{"compound": "6-layer stack of WSe2 in AbA BcB CaC AbA CaC BcB stacking", "system": "sites labeled bottom to top, uppercase for anions and lowercase for cations", "method": "rev-vdW-DF2 with spin-orbit coupling", "remark": "not checked against measurements", "electrostatic potential offset of layer 2 relative to layer 1 (averaged over each layer's atoms, layers labelled from the bottom) [mV]": -42.5, "electrostatic potential offset of layer 3 relative to layer 2 (averaged over each layer's atoms, layers labelled from the bottom) [mV]": -53.1, "electrostatic potential offset of layer 4 relative to layer 3 (averaged over each layer's atoms, layers labelled from the bottom) [mV]": -50.8, "electrostatic potential offset of layer 5 relative to layer 4 (averaged over each layer's atoms, layers labelled from the bottom) [mV]": 50.9, "electrostatic potential offset of layer 6 relative to layer 5 (averaged over each layer's atoms, layers labelled from the bottom) [mV]": 42.6}
{"compound": "NbSi2", "space_group": "P6222, No. 180", "system": "silver diffusion via vacancies, Si-site species + V_Si pair, chemical-potential range cut off by elemental precipitation or spontaneous vacancies, stability against other compounds not imposed", "method": "RPBE on r2SCAN geometries", "remark": "the same calculation in r2SCAN missed its lab check; diffusion in real samples may be far faster", "activation energy of diffusion with equilibrium vacancies, Nb-rich [eV]": 2.17, "activation energy of diffusion with equilibrium vacancies, Si-rich [eV]": 2.96}